Simulation summary

## Si$_{74}$H$_{26}$ glass (mass density 2.272 g cm⁻³)
r²SCAN+rVV10 results
remark: a learned potential made the glass; this method failed its lab check; its conductivities tend to be low
Allen-Feldman thermal conductivity at 300 K: 0.595 W/(m K)
thermal diffusivity at 300 K: 0.325 mm²/s

## 83.5In$_{2}$O$_{3}$–16.5ZnO glass (mol%)
r²SCAN+rVV10 results
remark: a learned potential made the glass; this method failed its lab check; its conductivities tend to be low
Allen-Feldman thermal conductivity at 300 K: 0.835 W/(m K)
thermal diffusivity at 300 K: 0.332 mm²/s

## 41.9Al$_{2}$O$_{3}$–29.1La$_{2}$O$_{3}$–29.1BaO glass (mol%)
r²SCAN+rVV10 results
remark: a learned potential made the glass; this method failed its lab check; its conductivities tend to be low
Allen-Feldman thermal conductivity at 300 K: 0.688 W/(m K)
thermal diffusivity at 300 K: 0.338 mm²/s

## amorphous Zr50Bi40Ti10 oxide
r²SCAN+rVV10 results
remark: a learned potential made the glass; this method failed its lab check; its conductivities tend to be low
Allen-Feldman thermal conductivity at 300 K: 0.751 W/(m K)
thermal diffusivity at 300 K: 0.325 mm²/s

## amorphous Zn50Ge28W17Al5 oxide
r²SCAN+rVV10 results
remark: a learned potential made the glass; this method failed its lab check; its conductivities tend to be low
Allen-Feldman thermal conductivity at 300 K: 0.620 W/(m K)
thermal diffusivity at 300 K: 0.266 mm²/s

## Si$_{41}$H$_{38}$N$_{21}$ glass (mass density 2.170 g cm⁻³)
r²SCAN+rVV10 results
remark: a learned potential made the glass; this method failed its lab check; its conductivities tend to be low
Allen-Feldman thermal conductivity at 300 K: 0.639 W/(m K)
thermal diffusivity at 300 K: 0.339 mm²/s

## SiO$_{0.211}$N$_{1.193}$ glass
r²SCAN+rVV10 results
remark: a learned potential made the glass; this method failed its lab check; its conductivities tend to be low
Allen-Feldman thermal conductivity at 300 K: 1.39 W/(m K)
thermal diffusivity at 300 K: 0.678 mm²/s

## 42.7La$_{2}$O$_{3}$–16.2Nb$_{2}$O$_{5}$–29.1SiO$_{2}$–12Bi$_{2}$O$_{3}$ glass (mol%)
r²SCAN+rVV10 results
remark: a learned potential made the glass; this method failed its lab check; its conductivities tend to be low
Allen-Feldman thermal conductivity at 300 K: 0.622 W/(m K)
thermal diffusivity at 300 K: 0.297 mm²/s